Simulation summary

bare (111)-oriented Al, band of the antisymmetric N-C stretch of CH3 bonded to N (one mode per cell) at the reacting site after the step SiMe3(NMe2) → SiMe3* + NMe2*, in-plane cell area of 1.1 nm²; PBEsol (remark: such values missed their lab check in r2SCAN+rVV10; the product may have lower forms); harmonic normal-mode frequency 1172 cm^-1
the reaction Ni(iPr-dad)2* → Ni(iPr-dad)* + iPr-dad* on Ni/Si-terminated NiSi(111) precovered with 2.6 Si per nm², 1.54 nm² cell, iPr-dad: 1,4-diisopropyl-1,4-diazabutadiene; harmonic transition-state theory on rev-vdW-DF2 (remark: this method missed its lab check on clean surfaces' barriers; the saddle has no imaginary mode on a rigid slab; the surface itself rearranges; DFT didn't follow the whole path; may be too fast, as any rise to the separated fragments isn't counted); log10 of the forward rate constant in s⁻¹ at 200 °C 6.8; log10 of the forward rate constant in s⁻¹ at 300 °C 7.8; log10 of the forward rate constant in s⁻¹ at 400 °C 8.5; log10 of the reaction probability per gas-surface collision at 300 °C 0.0
gaseous BaC18H38N8 in the saturated vapor over solid Ba2(C9H19N4)4 (C9H19N4 has SMILES CC(=CC(C)=NN(C)C)[N-]N(C)C), molecular crystal, space group P-1, 1 formula unit per primitive cell; rev-vdW-DF2 (remark: this method missed its lab check on differences between like compounds; melting and decomposition are ignored; this method overstates metal-organics' vapor pressures, on average over tenfold; a very soft mode may overstate the entropy and pressure; this functional's sublimation energies depend on the pseudopotentials); mole fraction at the temperature giving a vapor pressure of 1 Torr 1
the aqueous oxidation of the Si-Sb bond of SiH2(OH)-SbH2 (a cluster model of antimony-doped silicon) by H2O2 with HCl, 3 further explicit waters, etchant at 1 mol/L, its parts already together, multistep oxidation; r2SCAN-D4/SMD//B3LYP-D4 (remark: this method missed its lab check); G_rel of the reactant complex (RC) at 25 °C, with the infinitely separated reactants set to zero 15.8 kJ mol⁻¹; activation free energy ΔG‡ from the isolated reactants to TS1 at 25 °C (H transfer with formation of the Si-O bond) 55.6 kJ mol⁻¹; G(adduct intermediate) − G(separated reactants) at 25 °C 45.9 kJ mol⁻¹; relative Gibbs energy of transition state 2 (separated reactants = 0), Sb–O formation with Si–Sb and O–O cleavage and 3 H transfers, 25 °C 45.5 kJ mol⁻¹; free energy of the product complex with respect to the isolated reactants at 25 °C -438.1 kJ mol⁻¹
a single Pt adatom on monolayer 1T-HfS2; rev-vdW-DF2 (remark: the same calculation in r2SCAN+rVV10 missed its lab check on barriers); Ed (hopping, easiest direction) 0.550 eV
hexagonal BN, carbon–nitrogen complex (CB–NB), at the measured lattice, charge 0, spin 1/2, about C1 symmetry, nucleus: B with 3 N at 1.43 to 1.44 Å, 2.42 Å from the atom with the most spin, the higher in isotropic coupling's size of 2 such; HSE06 (remark: in a test radical the isotropic part was over 25% off the all-electron value); A(¹¹B) principal value (smallest in magnitude) 13.8 MHz; ¹¹B principal hyperfine component A2 (intermediate in magnitude) 15.0 MHz; largest-magnitude principal value of A(¹¹B) 22.7 MHz; part of the ¹¹B hyperfine constant a_iso due to core-electron spin polarization -1.56 MHz
CH3NH2(a) → CH3NH(a) + H(a) on the Pt(111) facet; harmonic transition-state theory on rev-vdW-DF2 (remark: this method missed its lab check on barriers); log10 of the forward rate constant in s⁻¹ at 200 °C 1.2; log10 of the forward rate constant in s⁻¹ at 300 °C 3.3; log10 of the forward rate constant in s⁻¹ at 400 °C 4.8; log10 of the reverse rate coefficient in s⁻¹ per surface site at 300 °C, for unit coverages of the reacting species 7.2; log10 of the reaction probability per gas-surface collision at 300 °C -1.6
w-AlN, substitutional iridium on the aluminum site (IrAl), net magnetization 1 μB (q = -3), 0 μB (q = -4); DD-r2SCAN (remark: an unsure charge correction; such barriers missed their lab check, and real ones can be far lower); classical thermal barrier for electron capture from the 1D configuration-coordinate model, starting charge state -3 0.05 eV; non-radiative electron-capture barrier by Marcus theory, starting from charge state -3 0.05 eV
Ru substituting for Sc at the coincidence interface of Al3Sc(111) with Ru(0001), one impurity atom per 0.87 nm², near-coincidence match of 3:13 surface cells, in-plane rotation 16.1°, misfit accommodated by straining the ruthenium 2.7% and 2.7%; RPBE (remark: not checked against measurements; an idealized interface, with no sites tried inside the Ru); minimum segregation energy over all sites, relative to a substitutional site in bulk Al3Sc (negative if bound) -1.13 eV
amorphous La2Si2O7, one triplet O2 molecule, at one cell's bottleneck, in a ring of 3 La, 2 Si and 5 O atoms, centred 1.63 Å from the nearest atom of the undisturbed glass, closest contact O to O 2.34 Å; r2SCAN+rVV10 (remark: a learned potential made the glass; bonds of the glass change; the search can miss sites where the gas takes an electron or reacts; one of the path's saddles is unconfirmed, so the barrier may be too low; a lower path may be missing); distance covered in the barrier-crossing hop 4.9 Å; maximum host-atom displacement between the endpoints of the migration step 1.1 Å; barrier height of that single hop above the higher of its two minima, at coarser numerical settings 0.75 eV; single-jump Ea from the more stable side (coarser settings) 1.55 eV
Cl-terminated Si(111) (one Cl per surface Si atom), one impact of a neutral 25 eV Ar atom, straight down the normal, aimed 1.72 Å off the Cl atom sitting 2.1 Å above the top and 1.72 Å off the Si atom at the top, slab at 0 K; r2SCAN molecular dynamics (remark: not checked against measurements; a longer run might end differently; one trajectory, not a mean); N_broken (slab bonds, final) 0.00
2H-MoSe2 (P63/mmc) substitutionally doped with phosphorus to 3.2×10²⁰ cm⁻³ (1% of the selenium sites), bulk layered structure, periodically repeated neutral impurities, r2SCAN+rVV10 lattice of the pure host, spin-orbit coupling not included; TASK on r2SCAN+rVV10 geometries (remark: not checked against measurements); computed host Eg without dopants 1.223 eV
interstitial Ni in low-density vitreous SiO2, Fermi energy at midgap; HSE06 on r2SCAN geometries (remark: not checked against measurements; the glass is a bond-switching model; a higher charge may be more stable); stable charge state q 1 e
O2* → 2 O* on MeCp-precovered Rh(211) (1.7 MeCp nm⁻²), in-plane cell area 1.78 nm²; harmonic transition-state theory on r2SCAN+rVV10//rev-vdW-DF2 (remark: the same calculation in rev-vdW-DF2 missed its lab check on clean surfaces' barriers; the layer rearranges into a lower form than its reference; it may split as it lands; the layer has a lower arrangement that the search missed; counts from the reactant's rearranged layer; the top may be too high, as its layer is in a higher form than the reactant's; the slab's lower magnetic state isn't used); log10 of the forward rate constant in s⁻¹ at 200 °C 10.3; log10 of the forward rate constant in s⁻¹ at 300 °C 10.8; log10 of the forward rate constant in s⁻¹ at 400 °C 11.1
reaction Si2H6* + Cl* → SiH3SiH2* + HCl* on Ru/Si-terminated CsCl-type RuSi(110) precovered with 7.2 Cl per nm², in-plane cell area 0.97 nm²; RPBE//rev-vdW-DF2 (remark: the surface itself rearranges; the layer rearranges into a higher form than its reference, and a lower one may exist; the barrier may be far too high, as the path may not begin at the reactant's lowest pose); activation energy Ea (reference: reactants adsorbed separately) 1.37 eV
antiparallel MgBr2/ZrSe2 heterobilayer with AbC BaC stacking (MgBr2 on top), stacking notation starts at the bottom, capitals mark anions, common in-plane lattice imposed on the layers; LDA (remark: not checked against measurements); VBM energy with the top-side vacuum level set to zero -5.611 eV; vacuum-aligned CBM (top-side vacuum reference) -5.314 eV
(0001)-oriented wurtzite-phase ZnO, surface-hydroxylated to 5.6 bridging OH groups/nm², surface Zn atom (bonded to 3 O, and to O of the adsorbate; 1.2 Å below the adsorbate-free surface's top heavy atom) beside the adsorbed product of the step O-H* + Ti(OiPr)4 → O-Ti(OiPr)3* + iPrOH, coverage 0.92 × 10¹⁴ cm⁻²; r2SCAN ΔSCF on r2SCAN+rVV10 geometries (remark: its lab check passed, but had no case like this; the slab has an unscreened polarization field; the product may have lower forms); final-state contribution to the Zn 2p3/2 core-level shift relative to the substrate peak 0.12 eV
an O vacancy with added N near the interface of amorphous HfO2 on amorphous SiO2, 2.7 Å into the amorphous HfO2 from interface 1; HSE06 (remark: one site in one model; the defect moves or rebonds away from this site; includes a wider rearrangement of the stack; this method missed its lab check); defect level (+4/+3) above EV of a-HfO2 1.37 eV
Al on Si's site near the interface of SiO2 on the polar faces of Al0.25Ga0.75N, 2.4 Å into the amorphous SiO2 from interface 1, the metal face, (0001), of Al0.25Ga0.75N against SiO2, at a site bonded to 4 O; HISS (remark: one site in one model; the same calculation in HSE06 missed its lab check); thermodynamic charge-state transition energy (0/-1) from the valence band top of Al0.25Ga0.75N 0.52 eV
OH-terminated amorphous Al2O3 (7.2 OH nm⁻²), C atom (bonded to 3 H and C; one of 4 alike) of intact adsorbed Si(OEt)4, coverage 0.45 × 10¹⁴ cm⁻²; HSE06 ΔSCF on r2SCAN+rVV10 geometries (remark: not checked against measurements; one small patch, and a learned potential made the glass; the surface is metastable, as it has a lower form); carbon 1s binding-energy shift relative to gas-phase Si(OC2H5)4 C bonded to 3 H and C 0.08 eV
polar orthorhombic HfO2 in Pca2_1, silicon–vacancy complex (SiHf–VO), charge +1, spin 1/2, on the O site with 4 Hf at a mean 2.18 Å, about C1 symmetry, nucleus: Hf with 6 O at 2.03 to 2.23 Å, 3.48 Å from the atom with the most spin; HSE06 (remark: hardly checked against measurements for such a metal; the electron may be partly the host's own; the orbital term is left out, and may be large; the isotropic part lacks core polarization); isotropic hyperfine coupling constant of ¹⁷⁷Hf 105 MHz; dipolar ¹⁷⁷Hf hyperfine coupling constant T (A∥ = a_iso + 2T) 11.4 MHz
amorphous mixed oxide of indium, gallium and zinc in the atomic proportions 1:4:1, Zn atom (bonded to 4 O; 2.74 Å from the defect) at interstitial H (charge -1; as H on metal; nearest metals Ga at 1.6 Å, Zn at 2.7 Å, Ga at 3.1 Å, Ga at 3.2 Å and Zn at 3.3 Å); HSE06 on r2SCAN geometries (remark: such values missed their lab check; a learned potential made the glass; usually not the lowest form at this charge); ⁶⁷Zn quadrupole coupling C_Q (eQV_zz/h) 21.8 MHz
monoclinic Ga2O3, nitrogen–hydrogen complex (N_{O}–H_{i}), 3-fold Ga-coordinated O site, mean distance 1.87 Å, total magnetic moment 1 μB for q = +1 and 0 μB for q = 0, metastable configuration for q = +1; HSE06 (remark: one charge is never the lowest (negative U)); configuration coordinate displacement ΔQ for the +1/0 transition 3.04 amu^½ Å; max. atomic displacement, +1/0 0.20 Å
formation of SiH2Br* and Br* from adsorbed SiH2Br2 on (010)-oriented ScSi with Sc/Si surface termination (Miller indices for c < a < b); harmonic transition-state theory on rev-vdW-DF2 (remark: this method missed its lab check on barriers; a bond is so stretched that an adsorbate may be little more than its pieces; it probably has a faster way to split; no saddle was found on the path); log10 of the reverse rate coefficient in s⁻¹ per surface site at 300 °C, for unit coverages of the reacting species 6.6
3.0×10²¹ cm⁻³ Zn-doped SiC (polytype 4H, P63mc, Si-site dopant fraction 6.25%), neutral dopants periodically arranged on hexagonal sites (4 C neighbors, symmetry 3m), undoped lattice constants from r2SCAN, SOC omitted; HSE06 on r2SCAN geometries (remark: not checked against measurements; another form is close in energy, and other methods may prefer it; its carriers are neither clearly free nor bound; the valence band edge is ill-defined); computed second-lowest minority-spin impurity band in the forbidden gap, mean energy relative to the valence band edge 0.70 eV; computed bottom of the second-lowest minority-spin impurity band in the forbidden gap, referenced to the valence band top 0.08 eV; computed upper band edge of the second-lowest minority-spin defect band in the gap, relative to the valence band top 1.13 eV; occupation fraction of the 2nd-lowest minority-spin gap-state band 14 %; Zn weight of the second-lowest minority-spin in-gap impurity band 18 %; contribution from atoms neighbouring the Zn impurity to the second-lowest-lying minority-spin defect band in the gap 57 %
loss of H⁺ from [Pt(C6H5N3)(H2O)3]²⁺ to form [Pt(C6H5N3)(OH)(H2O)2]⁺ in aqueous solution, ligand, in any protonation state: benzotriazole; r2SCAN-D4/SMD//B3LYP-D4 with 12 explicit outer waters (remark: the same calculation in ωB97M-V/SMD missed its lab check; the method's mean absolute error on like measurements is 2.6 log units); dissociation constant (pKa, 25 °C) 2.6
luzonite Ga3AlAs4 in P-43m, O on As's site, an ordered alloy; r2SCAN with HSE06 band edges (remark: this method missed its lab check); (+/-) level relative to the valence band maximum 0.98 eV; (+/-) level's depth below the conduction band minimum 0.69 eV
(110) surface of diamond covered with hydrogen except at the reaction site, reaction SiH2(g) → SiH2* (addition to dangling bonds; the Si atom bridges the two sites) at two bonded surface atoms (bare C and bare C), A = 1.07 nm² per surface cell; rev-vdW-DF2//r2SCAN+rVV10 (remark: not checked against measurements; a structure isn't fully relaxed; one of the step's bonds has already formed); reactant adsorption energy (negative if bound) -2.01 eV
Ir(100) + 20.4 F/nm² (adsorbed on the bare surface), surface area of 1.18 nm² per cell; r2SCAN+rVV10 (remark: a rebuilt layer, which a real surface needn't reach); mean net Bader charge before modification, lifted surface Ir atoms bonded to 6 added F atoms -0.06 e; ⟨q_Bader⟩ after modification, lifted surface Ir bonded to 6 added F 2.46 e
an intermediate of the gas-phase reaction Si(OCH3)3(CH2CH2CH3) + cyclo[NHSiH2NHSiH2] → Si(OCH3)2(CH2CH2CH3)(NHSiH2NHSiH2OCH3), singlet, with both the old and the new bonds; second reactant: a molecular model of a silazane ring of two Si; surface modeled: silicon nitride; ωB97X-D3(BJ); Si–O distance (bond broken in the reaction) 1.83 Å; silicon-oxygen bond order from Mayer analysis for the bond that the reaction breaks 0.66; Si–N distance (bond broken in the reaction) 1.99 Å; silicon-nitrogen bond order from Mayer analysis for the bond that the reaction breaks 0.64; d(Si–N) for the bond formed by the reaction 1.93 Å; MBO of the Si–N bond that forms in the reaction 0.76
dissociation of adsorbed SiF2 into adsorbed SiF and F on Si/Ti-terminated C54 TiSi2(131) (a < b < c setting); r2SCAN+rVV10//rev-vdW-DF2 (remark: not checked against measurements); reaction energy for separately adsorbed reactants and products -0.29 eV
gaseous WCp(NO), name: (cyclopentadienyl)(nitrosyl)tungsten; binary-encounter-Bethe (BEB) theory on G0W0 levels//ωB97X-D3(BJ) (remark: not checked against measurements; a ground state's spin is unsure; spin-contaminated); total cross section for ionization by electron impact at 8 eV 0.385 Å²; total cross section for ionization by electron impact at 10 eV 1.67 Å²; total cross section for ionization by electron impact at 12 eV 3.29 Å²; total cross section for ionization by electron impact at 15 eV 5.72 Å²; total cross section for ionization by electron impact at 20 eV 10.2 Å²; total cross section for ionization by electron impact at 30 eV 16.5 Å²